Computed values

We ran RPA@r²SCAN on rhombohedral Hf4Mo (R-3m) and found that its ΔEf is 0.05 eV per atom.
We ran PBEsol on tetragonal ScMnGe (P4/nmm) and found that its ΔEf is -0.60 eV per atom.